First-principles data

Cd5SSe5Zn in Pm, No. 6, neutral Zn on the Cd site (Zn_Cd) (site 5 of 5), 24-atom host supercell, chemical potentials taken from the elemental phases; DFT (PBE); ΔE_f -0.13 eV
GeSi9 in I-4m2; SevenNet-l3i5 (machine-learned potential); Voigt–Reuss–Hill shear modulus 46.39 GPa; Young's modulus E in the Hill approximation 118.6 GPa; C11 156.9 GPa; C12 46.63 GPa; C13 64.81 GPa; C33 136.9 GPa
ordered Sc2Se0.5Te2.5 in Cm, No. 8, two-dimensional (2D) nanosheet, 2 layers thick; rVV10; cleaving energy 0.38 J/m2
(010)-oriented ordered Si0.5Ge0.5 surface in Imm2, No. 44, 6.5 Å film with H-terminated surfaces; SCAN; electron affinity 3.80 eV
AuAl in P21/m, (100) surface, 12.8 Å film; DFT (PBE); vacuum work function 4.34 eV
B1 strontium selenide; DFT (PBEsol); cell parameter a 6.201 Å; crystallographic density D_x 4.640 g/cm3; mean nearest-neighbour distance 3.101 Å; minimum interatomic distance 3.101 Å; vs observed: a = 6.23 Å (cF8), density = 4.54 g/cm³
(11-20)-oriented OTe2Y2 surface in P-6m2, No. 187, 4.0-Å-thick slab; HSE06@PBE; ionization potential (IP) 4.66 eV
HNa2 in P-3m1, No. 164, neutral H self-interstitial (H_i), 27-atom supercell, H-rich conditions; DFT-LDA; ΔE_f -0.22 eV
alpha-platinum dioxide in P-3m1, No. 164; DFT (PBEsol); hole effective mass m_h* harmonically averaged over directions 2.323 m_e
HfS4Se2Sn2, two-dimensional (2D) nanosheet; vdW-DF-cx (remark: doubtful); ionization potential (IP) 6.47 eV
zirconium dioxide in Ccce, No. 68, neutral Zr vacancy (V_Zr), biaxially strained by +2% in the (110) plane, supercell of 24 atoms, zirconium-rich; r2SCAN meta-GGA (remark: doubtful: it includes the strain energy of another functional's geometry); ΔE_f 17.02 eV
TaTi3Se8 in P-3m1, neutral Ti vacancy (site 1 of 2), 36-atom cell; PBE+D3(BJ); electronic density of states near the Fermi level (within about 0.4 eV) 0.498 states/eV per atom
MgMnO6Ti2 in R3, No. 146, Sb-for-Ti substitution (Sb_Ti) (site 2 of 2), site fraction 1/8; DFT (PBE) (remark: doubtful); substitution energy E_sub 6.43 eV
(110)-oriented alpha-thorium silicate surface, 10.1-Å-thick slab; r2SCAN+D4; surface formation energy 1.39 J/m2
lutetium tantalate in I41/amd, No. 141; r2SCAN meta-GGA; hole effective mass m_h* harmonically averaged over directions 1.589 m_e
Al2NP in R3m, No. 160; HSE06 hybrid DFT; computed minimum direct band gap 0.213 eV
ordered Sr2.5Ca0.5NbO4 in I4/mmm, No. 139; SevenNet-l3i5 (machine-learned potential); volume per atom 15.3 Å3/atom
Se11Te in C2, No. 5; PBE+D3(BJ); mean separation ⟨d⟩ between tellurium and its 2 closest neighbors 2.639 Å; mean separation ⟨d⟩ between selenium and its 2 closest neighbors 2.471 Å
BaO6PbTi2 in Imm2, No. 44, Fe-for-Ti substitution (Fe_Ti), doped with 12.5% iron; DFT (PBE); net μ_spin per cell 4 Bohr magnetons; max. atomic spin moment m_s 2.811 Bohr magnetons
(11-20)-oriented C3GeSi3Sn surface in R3m, No. 160, 5.0-Å-thick slab; SevenNet-0 (machine-learned potential); surface formation energy 0.89 J/m2
ordered Ge0.4Si0.6 in Imm2, No. 44, neutral Ge on the Si site (Ge_Si) (site 4 of 6), calculated in a cell of 30 atoms; r2SCAN meta-GGA; computed largest E_g near the Fermi energy 0.602 eV; computed electronic gap between occupied and empty levels 0.602 eV
Ga2ScZr in Pmmm, No. 47; DFT (PBE); electronic density of states near the Fermi level (within about 0.2 eV) 0.785 states/eV per atom; average Fermi velocity 3.455 10⁵ m/s
ordered Mg0.6Zn0.4O in R-3m, No. 166, neutral Zn vacancy (V_Zn), calculated in a cell of 40 atoms; r2SCAN+D3(BJ)-ATM; net μ_spin per cell 2 Bohr magnetons; max. atomic spin moment m_s 0.280 Bohr magnetons
ordered In0.75Ga0.25P in P-43m, No. 215; PET-MAD-S 1.6 (machine-learned potential); volume per atom 24.3 Å3/atom